Calculated properties

Compound, Symmetry, System, Functional, Remark, Thin-film resistivity at 295 K (5 nm thick) [μΩ cm], Thin-film resistivity at 295 K (10 nm thick) [μΩ cm], Thin-film resistivity at 295 K (20 nm thick) [μΩ cm]
CaAg2, "Imma, no. 74", "(110) top surface, current along [1-11], single crystal with fully diffuse surfaces", r2SCAN + a Boltzmann size-effect model, not checked against measurements; its bulk resistivity comes from a calculation that missed its lab check, 26.8, 18.1, 13.2
monoclinic CoGe, "C2/m, no. 12", "(101) top surface, current in that plane and perpendicular to [010], single crystal with fully diffuse surfaces", r2SCAN + a Boltzmann size-effect model, not checked against measurements; its bulk resistivity comes from a calculation that missed its lab check, 70.2, 58.4, 52.6
YCoSi2, "Cmcm, no. 63", "(010) top surface, current along [001], single crystal with fully diffuse surfaces", r2SCAN + a Boltzmann size-effect model, not checked against measurements; its bulk resistivity comes from a calculation that missed its lab check, 19.2, 17.4, 16.5
MoCo2B4, "Immm, no. 71", "(001) top surface, current along [100], single crystal with fully diffuse surfaces", r2SCAN + a Boltzmann size-effect model, not checked against measurements; its bulk resistivity comes from a calculation that missed its lab check, 21.0, 16.3, 13.5
Pd3Be, Cmcm, "(110) top surface, current along [1-10], single crystal with fully diffuse surfaces", r2SCAN + a Boltzmann size-effect model, not checked against measurements; its bulk resistivity comes from a calculation that missed its lab check, 16.4, 11.3, 8.48
TaIr, "Pmma, no. 51", "(111) top surface, current in that plane and perpendicular to [01-1], single crystal with fully diffuse surfaces", PBEsol + a Boltzmann size-effect model, not checked against measurements; its bulk resistivity comes from a calculation that missed its lab check; the lattice has imaginary phonons at 295 K in one or more functionals, 55.1, 49.6, 46.9
HfAu3, "Pmmn, no. 59", "(011) top surface, current along [100], single crystal with fully diffuse surfaces, with the a axis shorter than b", r2SCAN + a Boltzmann size-effect model, not checked against measurements; its bulk resistivity comes from a calculation that missed its lab check, 41.1, 30.8, 25.9